Calculations on monoclinic K4Pt2Te3Se (Cm) with PBE0 (remark: doubtful: it includes the strain energy of another functional's geometry) yield a mixing energy relative to K2PtTe2 and K2PtSe2 in the Immm structure of 10.31 meV atom⁻¹.